DFT results

r2SCAN on r2SCAN+rVV10 geometries run on a free-standing (-111) film of 6 cation layers cut from monoclinic (P21/c) HfO2, with 2 H2O taken up on each face, doped with 2 Y for Hf and 1 O vacancy per 44 Å² cell, dopants in the second cation layer (remark: the same calculation in r2SCAN+rVV10 missed its lab check) finished: segregation energy from the film's middle (negative if favorable) = -0.201 eV per Y
r2SCAN+rVV10 run on substrate-free TiO2 film (tetragonal rutile, P42/mnm) with (110) orientation and 6 layers of cations, p(2×1), clean surfaces, 1 Y on Ti sites plus 1 H interstitial per 38 Å², dopants in the top cation layer (remark: this method missed its lab check) finished: segregation energy from the film's middle (negative if favorable) = -0.681 eV per Y